Computed values

| crystal | space group | system | method | result |
|---|---|---|---|---|
| Au2Al2SSe3 | C2 | - | PBEsol | ΔHf -0.50 eV atom⁻¹ |
| Zn7CdSe2Te6 | Pmm2 | - | r²SCAN | maximum first-shell Cd–neighbour separation r_max 2.782 Å |
| Ga3AlP2Sb2 | C2 | (100) biaxial strain, ε = -2% | r²SCAN | lattice constant a 13.03 Å; unit-cell parameter b 5.689 Å; cell length c 5.687 Å; mass per unit volume 4.744 g/cc; average distance from each atom to its closest neighbor 2.431 Å; minimum first-shell distance around Sb 2.612 Å |
| InSc2N3 | C2/m | - | r²SCAN | lowest optical-branch frequency at the BZ center (negative for an imaginary mode) 130.9 cm⁻¹; average lattice thermal conductivity at 300 K 11.29 W/(m·K); isotopically pure lattice thermal conductivity κ_pure at 300 K, averaged over x, y and z 11.30 W/(m·K) |